Computed values

reactant complex of the gas-phase ligand exchange Si(CH3)3(N(CH3)2) + SiH2Cl2 → SiCl(CH3)3 + SiH2ClN(CH3)2, singlet state | r2SCAN-D4//ωB97X-D3(BJ) (remark: not checked against measurements) | enthalpy at 298 K relative to the separated reactants: -17.5 kJ/mol
pre-reactive complex for the oxidative addition reaction Ni(PF₃)₃ + SiH₂Cl₂ → Ni(SiH₂Cl)Cl(PF₃)₃ in the gas phase, singlet state | PBE0-D3(BJ)//ωB97X-D3(BJ) (remark: not checked against measurements) | enthalpy at 298 K relative to the separated reactants: -74.4 kJ/mol